r²SCAN+rVV10 gives Y<sub>3</sub>Ni<sub>2</sub>Rh<sub>2</sub>I (space group P-6m2, hexagonal) (remark: the magnetic order is undecided) a largest atom-resolved magnetic moment of 0.26 μB, a magnetization of 0.00 T, an unsigned degree of spin polarisation at E<sub>F</sub> of 0.0 % and an energy by which FM order is favored over the best competing order of -0.5 meV per magnetic atom.
DFT (r2SCAN) predicts that ZrSn3O8 (space group P2) has a shallow-donor binding energy in the hydrogenic effective-mass approximation of 26.85 meV, an effective Bohr radius of a hydrogenic donor of 18.4 Å and an effective static dielectric constant seen by a point charge of 14.4.
DFT (r2SCAN) predicts that UIr<sub>3</sub>B<sub>4</sub> (space group P6<sub>3</sub>/m, hexagonal) has a volume per atom of 11.7 Å³/atom.
optB86b-vdW gives the (10-13) surface plane of CdI2-type GeI<sub>2</sub> (space group P-3m1, trigonal) a surface energy σ of 0.26 J/m^2.
PBE-D4 gives Zn MOF-74 with Zn on 3 of six sites and F on its rings a binding energy E<sub>b</sub> of adsorbed PH<sub>3</sub> of 82.8 kJ/mol, a density ρ of 1.41 g/cc, a diameter of the largest sphere that fits in the pores of 11.3 Å and a PLD of 10 Å.
BEEF-vdW against the same mixture predicts that YScAu2 (space group Fm-3m) (compare: mixture) has a reaction energy for formation from competing phases with the BEEF-vdW functional of 25 meV/atom.
r²SCAN+rVV10 predicts that the (001) surface plane of Hf<sub>2</sub>Bi (space group P4/nmm, tetragonal) has a workfunction of 4.77 eV.
HSE06 multiphonon and radiative capture coefficients in Shockley-Read-Hall statistics gives calcium in Al<sub>3</sub>Ga<sub>25</sub>In<sub>8</sub>N<sub>36</sub> of thickness 10 nm a log10(τ<sub>SRH</sub>) of -4.10 s.
DFT (r2SCAN) predicts that the (311) surface plane of MgPtAu (space group Cmmm, orthorhombic) has a surface energy σ of 1.22 J/m^2.
DFT (r2SCAN) predicts that ordered Ba<sub>0.75</sub>Ca<sub>0.25</sub>Tb<sub>2</sub>PdO<sub>5</sub> (space group Fdd2, orthorhombic) (remark: 4f moments left out) has a net magnetic moment μ of 0.00 μB/atom.
DFT (r2SCAN) gives KSi(CN2)N (space group Pca21) a density ρ of 2.32 g/cc, an energy above the lowest-energy combination of other phases of 50 meV/atom and an atomization energy per atom of 5.28 eV per atom.
HSE with spin-orbit coupling, exact exchange interpolated by composition predicts that simulated Ga<sub>3</sub>InSb<sub>4</sub> has an energy of the lowest X or L valley above the Γ valley of 0.348 eV.
DFT (r2SCAN) gives Ge: germanium with 2 O and 1 Si added, structure 3b9005 a total energy change from the initial state of -2.08 eV.
PBE-D4 predicts that Hf-doped SiO₂ of OFF topology with 0 Ge atoms has a binding energy E<sub>b</sub> of adsorbed H<sub>2</sub>O of 57.9 kJ/mol, a binding energy E<sub>b</sub> of adsorbed CH<sub>3</sub>CN of 90.3 kJ/mol, a density ρ of 1.74 g/cc and a PLD of 6.0 Å.
r²SCAN+D4 gives GdIBrCl (space group P-1, triclinic) an energy cost of exfoliation per unit area (ΔE<sub>exf</sub>) of 7.5 meV Å⁻².
DFT (r2SCAN) predicts that Mg<sub>3</sub>Zr (space group I-43m, cubic) has a volume per atom of 22.7 Å³/atom.